First-principles data

transition-state theory on rev-vdW-DF2//r2SCAN+rVV10 gives the reaction OH* + aniline → NHPh* + H2O on a-Si2N2O (NH2: 1.7 nm⁻², OH: 3.4 nm⁻², NH: 3.4 nm⁻²) (1.18 nm² surface unit cell, gas-phase pressure of 10 Pa) (remark: this method missed its lab check on sticking probabilities; its edge-sharing tetrahedra may be unusually reactive; one patch of a glass that a learned potential made; the slab has a lower form; with estimated vibrations) a log10 of the rate constant of the reaction from the adsorbed state in s⁻¹ (250 °C) of -3.0.
transition-state theory on optB88-vdW//r2SCAN+rVV10 gives the reaction Hf(NMe2)4 → Hf(NMe2)3* + NMe2* (Hf(NMe2)4 = tetrakis(dimethylamido)hafnium) at a full inhibitor layer of ethanol (bound by EtOH → C2H5O* + ½ H2; 5.7 per nm²), less one molecule per cell, on bare (0001) face of ruthenium (1.57 nm² surface unit cell, gas-phase pressure of 10 Pa) (remark: not checked against measurements; an unconfirmed saddle; the inhibitors move aside, over an unknown barrier; with estimated vibrations) a log10 of the rate constant of the reaction from the adsorbed state in s⁻¹ (250 °C) of -2.1.
transition-state theory on ωB97M-V//r2SCAN+rVV10 predicts that the reaction TiCl4 → TiCl3* + Cl* on a-TiO2 with an OH site density of 4.1 sites/nm² (1.46 nm² surface unit cell, gas-phase pressure of 10 Pa) (remark: r2SCAN+rVV10 missed its lab check on sticking probabilities; one patch of a glass that a learned potential made; the adsorbed molecule has a nearly broken bond; with estimated vibrations) has a log10 of the rate constant of the reaction from the adsorbed state in s⁻¹ (250 °C) of 8.4.
transition-state theory on rev-vdW-DF2//r2SCAN+rVV10 gives the reaction O-H* + RuO4 → O-RuO3(OH)* at a full inhibitor layer of methanesulfonic acid (bound by MeSO3H + OH* → CH3SO3* + H2O; 3.4 per nm²), less one molecule per cell, on amorphous SiO2 with 4.1 OH per nm² (1.45 nm² cell, gas at 10 Pa) (remark: not checked against measurements; one patch of a glass that a learned potential made; the slab has a lower form; with estimated vibrations) a log10 of the rate constant of the reaction from the adsorbed state in s⁻¹ (250 °C) of -1.2.
transition-state theory on optB88-vdW//r2SCAN+rVV10 gives the reaction Hf(MeCp)2Me(OMe) → Hf(MeCp)2(OMe)* + Me* (Hf(MeCp)2Me(OMe) = methoxo(methyl)bis(methylcyclopentadienyl)hafnium) on amorphous Al2O3 with 7.2 OH per nm² (2.22 nm² cell, gas at 10 Pa) (remark: r2SCAN+rVV10 missed its lab check on sticking probabilities; includes a rearrangement of the surface; one patch of a glass that a learned potential made; the slab has a lower form; with estimated vibrations) a log10 of the rate constant of the reaction from the adsorbed state in s⁻¹ (250 °C) of 2.4.
transition-state theory on optB88-vdW//r2SCAN+rVV10 gives the reaction RuO4 → RuO4* (in which the surface's Si-N bond parts) at a full inhibitor layer of benzenethiol (bound by PhSH + NH2* → C6H5S* + NH3; 3.4 per nm²), less one molecule per cell, on a-Si3N4 slab terminated by NH2 (4.3 nm⁻²) and NH (4.3 nm⁻²) (1.16 nm² surface unit cell, gas-phase pressure of 10 Pa) (remark: not checked against measurements; a higher saddle may lie on the way; from a constrained structure, not a true saddle; its edge-sharing tetrahedra may be unusually reactive; one patch of a glass that a learned potential made; the slab has a lower form; with estimated vibrations) a log10 of the rate constant of the reaction from the adsorbed state in s⁻¹ (250 °C) of -14.2.
transition-state theory on optB88-vdW//r2SCAN+rVV10 gives the reaction [C5H7O2]* + Hf(NEtMe)4 → NEtMe* + [C5H7O2]Hf(NEtMe)3* (Hf(NEtMe)4 = tetrakis(ethylmethylamido)hafnium) at a full inhibitor layer of acetylacetone (enol) (bound by Hacac + OH* → C5H7O2* + H2O; 3.3 per nm²), less one molecule per cell, on amorphous HfO2 with 6.7 OH per nm² (1.19 nm² cell, gas at 10 Pa) (remark: not checked against measurements; crowded by its periodic images; from a constrained structure, not a true saddle; one patch of a glass that a learned potential made; with estimated vibrations) a log10 of the rate constant of the reaction from the adsorbed state in s⁻¹ (250 °C) of -15.2.
transition-state theory on optB88-vdW//r2SCAN+rVV10 gives the reaction [C6H17N2Si]* + MoCp2H2 → H* + [C6H17N2Si]MoH(C5H5)2* (MoCp2H2 = bis(cyclopentadienyl)dihydridomolybdenum) at a full inhibitor layer of bis(dimethylamino)dimethylsilane (bound by SiMe2(NMe2)2 → SiC6H17N2* + ½ H2; 2.0 per nm²) on bare (110) face of molybdenum (1.54 nm² surface unit cell, gas-phase pressure of 10 Pa) (remark: not checked against measurements; a structure isn't fully relaxed; from a constrained structure, not a true saddle; other bonds change too; with estimated vibrations) a log10 of the rate constant of the reaction from the adsorbed state in s⁻¹ (250 °C) of -15.8.
transition-state theory on rev-vdW-DF2//r2SCAN+rVV10 gives the reaction O-H* + Ru(tmm)(CO)3 → O-Ru(CO)3(tmm·H)* (Ru(tmm)(CO)3 = tricarbonyl(trimethylenemethane)ruthenium) at a full inhibitor layer of 3-hexyne (bound by hexyne + H* → C6H11*; 2.8 per nm²) on Cu2O(100) with 5.6 bridging OH/nm² (model of native copper oxide) (1.43 nm² surface unit cell, gas-phase pressure of 10 Pa) (remark: not checked against measurements; with estimated vibrations) a log10 of the rate constant of the reaction from the adsorbed state in s⁻¹ (250 °C) of -16.4.
transition-state theory on rev-vdW-DF2//r2SCAN+rVV10 gives the reaction [C4H9S]* + HfI4 → I* + [C4H9S]HfI3 at a full inhibitor layer of butanethiol (bound by BuSH → C4H9S* + ½ H2; 6.1 per nm²) on bare (111) face of copper (1.48 nm² surface unit cell, gas-phase pressure of 10 Pa) (remark: not checked against measurements; a higher saddle may lie on the way; a surface atom is drawn up, over an unknown barrier; an inhibitor lifts off the surface, over an unknown barrier; from a constrained structure, not a true saddle; includes a rearrangement of the surface; the top may be a constrained point on the way into the layer; with estimated vibrations) a log10 of the rate constant of the reaction from the adsorbed state in s⁻¹ (250 °C) of -8.2.
transition-state theory on HSE06-D3(BJ)//r2SCAN+rVV10 predicts that the reaction Si-H* + Ge2H6 → Si-GeH2(GeH3)* + H2 on H-terminated Si(100)-(2×1), one H per surface dimer atom (1.18 nm² surface unit cell, gas-phase pressure of 10 Pa) (remark: r2SCAN+rVV10 missed its lab check on sticking probabilities; with estimated vibrations) has a log10 of the rate constant of the reaction from the adsorbed state in s⁻¹ (250 °C) of -9.5.
transition-state theory on rev-vdW-DF2//r2SCAN+rVV10 predicts that the reaction Mo(cht)(CO)3 → C10H7MoO3* + H* (by C-H scission, on the surface's metal atoms; Mo(cht)(CO)3 = tricarbonyl(cycloheptatriene)molybdenum) at a full inhibitor layer of butylphosphonic acid (bound by BuPO3H2 → PC4H10O3* + ½ H2; 5.6 per nm²), less one molecule per cell, on clean (100)-oriented TiN surface (1.78 nm² surface unit cell, gas-phase pressure of 10 Pa) (remark: not checked against measurements; from a constrained structure, not a true saddle; its electronic state is in doubt; with estimated vibrations) has a log10 of the rate constant of the reaction from the adsorbed state in s⁻¹ (250 °C) of -32.4.
transition-state theory on HSE06-D3(BJ)//r2SCAN+rVV10 predicts that the reaction O-H* + MoO2(acac)2 → O-MoO(OH)(acac)2* (MoO2(acac)2 = bis(acetylacetonato)dioxomolybdenum) on a-Ta2O5 with an OH site density of 4.7 sites/nm² (1.27 nm² surface unit cell, gas-phase pressure of 10 Pa) (remark: r2SCAN+rVV10 missed its lab check on sticking probabilities; one patch of a glass that a learned potential made; the slab has a lower form; with estimated vibrations) has a log10 of the rate constant of the reaction from the adsorbed state in s⁻¹ (250 °C) of 1.4.
transition-state theory on rev-vdW-DF2//r2SCAN+rVV10 predicts that the reaction O-[C3H9Si]* + Hf(NMe2)4 → O-Hf(NMe2)3* + [C3H9Si]NMe2 (Hf(NMe2)4 = tetrakis(dimethylamido)hafnium) at a full inhibitor layer of (dimethylamino)trimethylsilane (bound by SiMe3(NMe2) + H* → SiC3H9* + C2H7N; 2.7 per nm²), less one molecule per cell, on amorphous MoO3 with 4.1 OH per nm² (a model of molybdenum's native oxide) (1.46 nm² cell, gas at 10 Pa) (remark: not checked against measurements; from a constrained structure, not a true saddle; its electronic state is in doubt; may be too low, as electrons probably enter the slab's coarsely sampled conduction band; one patch of a glass that a learned potential made; with estimated vibrations) has a log10 of the rate constant of the reaction from the adsorbed state in s⁻¹ (250 °C) of -15.0.
transition-state theory on HSE06-D3(BJ)//r2SCAN+rVV10 predicts that the reaction Zr(NMe2)4 → Zr(NMe2)3* + NMe2* (Zr(NMe2)4 = tetrakis(dimethylamido)zirconium) at a full inhibitor layer of (dimethylamino)trimethylsilane (bound by SiMe3(NMe2) + H* → SiC3H9* + C2H7N; 3.0 per nm²), less one molecule per cell, on hydroxylated m-ZrO2(-111) with 4.5 bridging OH/nm² (1.33 nm² surface unit cell, gas-phase pressure of 10 Pa) (remark: not checked against measurements; from a constrained structure, not a true saddle; other bonds change too; with estimated vibrations) has a log10 of the rate constant of the reaction from the adsorbed state in s⁻¹ (250 °C) of 2.7.
transition-state theory on optB88-vdW//r2SCAN+rVV10 gives the reaction HfCl4 → HfCl3* + Cl* at a full inhibitor layer of butanethiol (bound by BuSH + OH* → C4H9S* + H2O; 5.2 per nm²) on a-InGaZnO4 with an OH site density of 6.9 sites/nm² (1.16 nm² surface unit cell, gas-phase pressure of 10 Pa) (remark: not checked against measurements; a surface atom is drawn up, over an unknown barrier; from a constrained structure, not a true saddle; one patch of a glass that a learned potential made; the slab has a lower form; the top may be a constrained point on the way into the layer; with estimated vibrations) a log10 of the rate constant of the reaction from the adsorbed state in s⁻¹ (250 °C) of 1.8.